Computed values

harmonic transition-state theory on RPBE//rev-vdW-DF2 gives the reaction H2O* → OH* + H* on Ru(10-15) precovered with 13.3 O per nm² (1.35 nm² cell) (remark: the layer rearranges into a higher form than its reference, and a lower one may exist; the barrier may be too high, as the path starts above the reactants' lowest state; the search may have missed a lower arrangement of the layer; the reactant is unbound in this method, so this means little) a log10 of the rate constant of the forward reaction in s⁻¹ at 200 °C of -3.1, a log10 of the rate constant of the forward reaction in s⁻¹ at 300 °C of -0.3 and a log10 of the rate constant of the forward reaction in s⁻¹ at 400 °C of 1.7. HSE06 on r2SCAN geometries predicts that an O atom (bonded to 1 In and 3 Zn; 1.89 Å from the defect) at an O vacancy holding one H (charge -1; as H on metal; the missing O was bonded to 1 In and 2 Zn; nearest metals Zn at 1.8 Å, In at 2.1 Å, Zn at 2.8 Å, Zn at 2.8 Å and Zn at 3.0 Å) in amorphous 1:3:6 indium-gallium-zinc oxide (remark: such values missed their lab check; a learned potential made the glass; it may ionize in a larger cell; metals trap two of the electrons, and in HSE06 such forms are almost never as stable as charge +1) has a C_Q (e²qQ/h) of ¹⁷O of -1.96 MHz. r2SCAN ΔSCF gives an In atom (neighbours O at 2.13, 2.24, 2.24, 2.24 and 2.36 Å; H at 1.78 Å; nearest metal In at 3.16 Å; 1.78 Å from the defect) at an O vacancy holding two H (charge 0; as two H on metals; the missing O was bonded to 4 In; nearest metals In at 1.8 Å, In at 2.4 Å, In at 2.5 Å, In at 3.1 Å and In at 3.7 Å) in In2O3 in the amorphous phase (remark: not checked against measurements; a learned potential made the glass) a ΔBE(In 3d) relative to the In mean in the defect-free film of -0.30 eV. optB88-vdW//rev-vdW-DF2 predicts that the reaction Ru(cyclo[C(CHCH3)CHCHCHCH])(EtCp)* → Ru(EtCp)* + cyclo[C(CHCH3)CHCHCHCH]* on Ru/Si-terminated CsCl-type RuSi(110) (remark: this method puts whole depositions too far uphill) has an energy change of the surface reaction, each species adsorbed on its own of -0.84 eV. PBE0-D3(BJ)//ωB97X-D3(BJ) predicts that vapor-phase SiH2Cl2 addition to MoO2I2 producing MoO(SiH2ClO)ClI2 (remark: not checked against measurements) has a ΔH_rxn at 298 K of -20.1 kJ/mol. r2SCAN+rVV10 predicts that a free-standing (010) slab of monoclinic (P21/c) Hf0.5Zr0.5O2 with 6 cation layers (hafnium and zirconium occupying alternate planes, 1 HCl added to each face of the 27 Å² cell) (remark: not checked against measurements; sensitive to the arrangement of H) has a mean bond distance of OH bridging 2 cations on the side with the higher vacuum level of 2.14 angstrom and an average net Bader charge of OH with 2 cation neighbors at the higher-vacuum-level surface of -0.67 e. PBEsol in Quantum ESPRESSO on r2SCAN+rVV10 geometries gives a wurtzite Al0.67Sc0.33N(0001) film sandwiched between Ta-terminated TaN(111) electrodes under short-circuit conditions (8 cation layers, ordered alloy whose minority cations form zigzag chains, rocksalt TaN pseudomorphic to the film, single ferroelectric domain, abrupt junctions) (remark: not checked against measurements; the electrode is strained by up to 5.4%; a band edge is near the Fermi level in r2SCAN+rVV10, so carriers may spill into the film) an out-of-plane electric field Ez inside the film (negative if antiparallel to P) of -3.8 MV/cm. DFT-r2SCAN predicts that an O atom (bonded to 1 Ga and 2 Zn; 2.49 Å from the defect) at an O vacancy (charge 0; the missing O was bonded to 2 Ga and 1 Zn; nearest metals Ga at 1.7 Å, Ga at 1.8 Å, Zn at 1.9 Å, Zn at 2.9 Å and Zn at 3.6 Å) in amorphous InGaZnO4 of low density (5.24 g/cm³) (remark: not checked against measurements; a learned potential made the glass; with the core hole its sign may differ) has an initial-state contribution to the O 1s binding energy shift from the average over O atoms in the defect-free film of -0.03 eV and an initial-state ΔBE(O 1s) vs. the same atom without the defect of 0.21 eV. rev-vdW-DF2//r2SCAN+rVV10 gives thiophene adsorbed on hydroxylated α-Al2O3(0001), with 15.3 bridging OH per nm² (coverage 0.73 per nm², intact) (remark: not checked against measurements) an energy of adsorption, negative when adsorption is favorable of -0.43 eV. r2SCAN-D4//ωB97X-D3(BJ) gives gaseous BF2I (name: difluoroiodoborane) (remark: this method's mean absolute error is over its lab check's limit) a vertical ionization energy of 10.36 eV. CCSD(T)//ωB97X-D3(BJ) gives the gas-phase dissociative electron attachment e⁻ + LaMe → La⁻ + CH3 (remark: not checked against measurements; an atom's spin-orbit lowering may be too small) a 0 K thermochemical threshold energy of 2.26 eV. DFT-r2SCAN predicts that interstitial O in amorphous In-Ga oxide (In:Ga = 3:1) (at a site where it rests at charge 0 as a peroxide ion, with O bonded to In at 2.09 Å, In at 2.23 Å, and O bonded to In at 2.20 Å, In at 2.22 Å, Fermi level at the conduction band minimum, against ½O2) (remark: a learned potential made the glass; not checked against measurements, and a related check on crystals missed; one site in one model) has a charged-state formation energy (q = 0) of 0.88 eV and a charged-state formation energy (q = -2) of 0.09 eV.